According to r2SCAN meta-GGA, substitutional Cu on the Ir site (Cu<sub>Ir</sub>) (site 1 of 3) in Ir<sub>3</sub>PtGe<sub>4</sub> [Pm, monoclinic] (1 in 12) has a density of electronic states g(E) within roughly 0.4 eV on either side of the Fermi level of 0.244 states/eV per atom.

At the r2SCAN meta-GGA level, substitutional Au on the Pt site (Au<sub>Pt</sub>) (9-fold site) in HfPtAl [P-62c, hexagonal] (1 in 12) shows a ΔE<sub>sub</sub> of 1.50 eV.

According to DFT-LDA, a neutral vacancy on the O sublattice (V<sub>O</sub>) (next to 1 Al) in CdAl<sub>2</sub>SnO<sub>6</sub> [P-3m1, trigonal] (30-atom cell, from the pure elements) has an E<sub>f</sub> of 1.91 eV.

According to MACE-MPA-0 (machine-learned potential), ordered RbNaCuSb<sub>0.5</sub>P<sub>0.5</sub> [Pm, monoclinic] (remark: doubtful) has a Debye temperature Θ<sub>D</sub> from the average sound velocity of 185.5 K.